Calculated properties

compound	method	shortest bond from adsorbate Mo to surface Mo [Å]	shortest bond from adsorbate C to surface Mo [Å]	shortest bond from adsorbate I to surface Mo [Å]	shortest bond from adsorbate O to surface Mo [Å]	longest Mo-C bond length within the adsorbate [Å]	C-C bond length within the adsorbate [Å]
MoO2(C2H5)I/Mo(110) adsorption system	rev-vdW-DF2	2.48	2.60	2.90	2.09	2.53	1.52